Calculated properties

4H-SiC, pair made of P incorporated on the C sublattice and vanadium incorporated on the Si sublattice, 4H polytype, charge +1, spin 1/2, on the quasi-cubic site of C and the quasi-cubic site of Si, about Cs symmetry, nucleus: Si with 3 C at 1.86 to 1.87 Å and 1 P at 2.17 Å, 3.76 Å from the atom with the most spin, mean of 2 alike
functional: r²SCAN on HSE06 geometries
remark: the isotropic part lacks core polarization
²⁹Si isotropic hyperfine coupling constant: -11.7 MHz
²⁹Si anisotropic hyperfine parameter b (with A∥ = a + 2b): -1.24 MHz